First-principles data

Mn2CoNi [Pmmm], (001)-plane biaxial strain: -1% by MEAM (force field) => strain energy per atom 1.967 meV per atom, average of the two in-plane principal stresses (tension taken as positive) -2.733 GPa
ordered Ge0.75Si0.25O2 [P2], uniaxial ε_[100] = +4.5%, ε⊥ = 0 by GGA-PBE => strain energy per atom 19.48 meV per atom, axial stress under uniaxial loading (tensile positive) 15.29 GPa